First-principles data

r²SCAN gives the (11-20) surface plane of trigonal CoCu4Pt (P-3m1, no. 164) (7.8 Å slab) an average nearest-neighbour interatomic distance of 2.447 Å, a film thickness t from the outermost nuclear positions of 6.795 Å and a shortest interatomic distance of 2.269 Å.